{"compound": "SrAgSi", "space_group": "P63/mmc", "system": "neutral Ag vacancy, 24-atom cell", "method": "rev-vdW-DF2", "electronic DOS in a window of about ±0.4 eV centered on the Fermi energy [states/eV per atom]": 0.742}
{"compound": "Sn3SiO8", "space_group": "P-4m2", "method": "GGA-PBEsol", "electron effective mass [m_e]": 0.36}
{"compound": "CdHgTe2", "space_group": "Pm", "method": "r²SCAN", "cell parameter a [Å]": 8.043, "lattice parameter b [Å]": 4.646, "cell length c [Å]": 11.36}
{"compound": "lanthanum tin oxide (LaSnO)", "system": "(100) film, ~10 Å thick, indexed on the ordered crystal's axes, outermost La replaced by Gd", "method": "GGA-PBEsol", "remark": "doubtful", "electronic DOS in a window of about ±0.2 eV centered on the Fermi energy [states/eV per atom]": 0.238}
{"compound": "Ba3Mg4La intermetallic", "space_group": "P4/mmm", "system": "(110) surface plane, film thickness 5.9 Å", "method": "r2SCAN+D3(BJ)-ATM", "remark": "doubtful: it includes the strain energy of another functional's geometry", "surface formation energy [J m-2]": 0.56}
{"compound": "Ba4CaAl5Sn", "space_group": "P-6m2", "method": "HSE", "remark": "doubtful", "electronic DOS in a window of about ±0.4 eV centered on the Fermi energy [states/eV per atom]": 0.245}
{"compound": "NaO3Cl", "space_group": "P213", "system": "Sr substituting for Na, 1 in 8", "method": "r²SCAN", "net magnetic moment of the simulation cell (spin only) [μB]": 1, "largest atomic spin magnetic moment [μB]": 0.076}
{"compound": "zirconium palladium telluride (ZrPdTe4)", "space_group": "P-3m1", "system": "Hf-on-Zr substitution, site fraction 1/4", "method": "r2SCAN+rVV10", "electronic DOS in a window of about ±0.4 eV centered on the Fermi energy [states/eV per atom]": 0.373}
{"compound": "Ta3WMo intermetallic", "space_group": "C2/m", "method": "r2SCAN+SOC", "remark": "doubtful: it includes the strain energy of another functional's geometry", "formation energy [eV atom⁻¹]": -0.14}
{"compound": "Mn3Au4 intermetallic", "space_group": "I4/mmm", "system": "(110) surface plane, film thickness 11.7 Å", "method": "r²SCAN", "remark": "not the ground state", "vacuum work function [eV]": 4.54}
{"compound": "Ba2RhPdGa intermetallic", "space_group": "P4/nmm", "system": "Rb-on-Ba substitution (10-fold site), dopant: Rb, 25%", "method": "r²SCAN", "electronic DOS in a window of about ±0.4 eV centered on the Fermi energy [states/eV per atom]": 0.431}
{"compound": "tantalum tungsten silicide (TaWSi4)", "space_group": "C2/m", "system": "neutral Si vacancy (next to 5 Si, 2 Ta and 3 W), 36-atom supercell", "method": "r²SCAN", "electronic DOS in a window of about ±0.4 eV centered on the Fermi energy [states/eV per atom]": 0.305}
{"compound": "zinc blende GaP", "system": "Br-on-P substitution, site fraction 1/16", "method": "r²SCAN", "substitutional energy [eV]": 2.78}
{"compound": "rubidium cobalt fluoride (Rb2CoF4)", "space_group": "I4/mmm", "system": "(001) surface plane, film thickness 20.5 Å", "method": "GGA-PBEsol", "surface formation energy [J m-2]": 0.13}
{"compound": "SrAgAlGa5 intermetallic", "space_group": "P4mm", "method": "HSE", "electronic DOS in a window of about ±0.4 eV centered on the Fermi energy [states/eV per atom]": 0.240}
{"compound": "TiPd4 intermetallic", "space_group": "I4/m", "method": "r²SCAN", "electronic DOS in a window of about ±0.4 eV centered on the Fermi energy [states/eV per atom]": 0.819}
{"compound": "Ti4TaRu5 intermetallic", "space_group": "P4/mmm", "system": "(110) surface plane, film thickness 4.3 Å", "method": "HSE", "calculated E_g [eV]": 0.00}
{"compound": "ZrHfSSe3", "system": "neutral Se vacancy (site 1 of 3) in a sheet, 48-atom supercell", "method": "r2SCAN+D3(BJ)-ATM", "vacuum work function [eV]": 4.91}
{"compound": "calcium tin fluoride (CaSnF6)", "space_group": "Fm-3m", "system": "(001) surface plane, film thickness 8.4 Å", "method": "HSE12s", "electron affinity (EA) [eV]": 3.60}
{"compound": "Ta5W4Co intermetallic", "space_group": "P4/mmm", "method": "HSE", "calculated E_g [eV]": 0.00}
{"compound": "Ag3Sn", "space_group": "P63/mmc", "system": "(0001) surface, 9.5 Å film", "method": "r²SCAN", "electronic DOS in a window of about ±0.2 eV centered on the Fermi energy [states/eV per atom]": 0.273}
{"compound": "Mg2ScCu intermetallic", "space_group": "I4/mmm", "system": "(100) surface plane, film thickness 4.5 Å", "method": "GGA-PBEsol", "vacuum work function [eV]": 3.50}
{"compound": "CaNi4Ga6 intermetallic", "space_group": "P-6m2", "method": "OFR2", "electronic DOS in a window of about ±0.4 eV centered on the Fermi energy [states/eV per atom]": 0.391}
{"compound": "Zr2GaC", "space_group": "R3m", "method": "r2SCAN+SOC", "electronic DOS in a window of about ±0.4 eV centered on the Fermi energy [states/eV per atom]": 0.375}